corundum-type Ga2O3, bromine atom occupying an oxygen lattice site (Br(O)) by DD-RSH-CAM => distance from the Br atom to its nearest neighbour, Ga (charge +1) 2.28 Å, displacement of the Br atom from the lattice site (charge +1) 0.18 Å